Calculated properties

* amorphous TiO2 with 4.1 OH per nm², reaction TiCl4 → TiCl3* + Cl*, 1.46 nm² cell: r²SCAN+rVV10 (remark: one patch of a glass that a learned potential made) dTS(Ti–O) of the bond formed in the reaction 1.92 Å, dTS(Cl–Ti) of the bond formed in the reaction 2.29 Å, dTS(Ti–Cl) of the bond cleaved in the reaction 3.08 Å, lower bound on ν_imag of the transition state 56 1/cm